First-principles data

We ran PBE0-D3(BJ) on r²SCAN+rVV10 geometries on the reaction Si-F + H2S → Si-SH + HF of one molecule with one Si-F bond in amorphous Si<sub>36</sub>F<sub>8</sub>O<sub>68</sub> representing fluorosilicate glass (SiOF) with 7 at.% F (mean over 3 typical bonds) (remark: the same calculation in r2SCAN+rVV10 missed its lab check on reaction energies; the glass is a bond-switching model) and found that its ΔE<sub>rxn</sub> (vs. free molecule + empty glass, by-product removed to the gas phase, negative = favourable) is 0.85 eV.

When RuCp2 adsorbed on bare Pd(111) (coverage 0.95 per nm², intact) is calculated with r²SCAN+rVV10 (remark: partly dissociated, with a bond stretched by over 18%), the Bader net charge on the adsorbed molecule or its fragments is 0.27 e and the work function change upon adsorption is -1.50 eV.